Calculated properties

Ag2CdSiTe4 (I-42m) was studied in derived from AMSET without the carriers' screening of phonons (r2SCAN's bands fitted to HSE06's, with spin-orbit coupling), and from the phonons' Boltzmann equation (r2SCAN+rVV10), where its maximum p-type thermoelectric figure of merit at 600 K (κL scaled from 300 K) equals 1.13.
Hf4PdAg (P4/mmm) was studied in DFT (r2SCAN), where its atomic volume equals 20 Å3/atom.
MgCdTe2 (P-4m2) (temperature: 300) was studied in Boltzmann equation in the hybrid HSE06, where its direction-averaged lattice thermal conductivity κ_lat at 300 K from the HSE06 phonon BTE equals 6.37 W/m-K, its κL along the lowest-κ direction at 300 K (HSE06, BTE) equals 5.72 W/m-K, its lattice thermal conductivity anisotropy ratio κ_max/κ_min at 300 K (BTE, HSE06) equals 1.17, its phonon ⟨Γ/ω⟩ at 300 K (HSE06, BTE) equals 1.10 % and its relative weight of the Wigner coherence term in κ_lat at 300 K (BTE with the HSE06 hybrid functional) equals 0.65 %.
Within DFT (r2SCAN), Ca2LaTaO6 (Pc) is found to have an atomic volume of 14 Å3/atom.
Mg3TeSe2 (Cmc21) was studied in r2SCAN+rVV10, where its magnetic moment per atom equals 0.0 Bohr magnetons per atom.
Within DFT (r2SCAN), Sr3Zn2Ga3 (Cmcm) is found to have a G of 22 GPa and an E-modulus of 54 GPa.
Within hybrid DFT (HSE06), nitrous oxide (Pnma) is found to have a calculated band gap of 7.6 eV.
Within MPB, on r2SCAN with the gap of HSE06, HgTeO4 (C2/c) is found to have a min. wavelength for anomalous dispersion (negative β2) in a waveguide of 719 nm.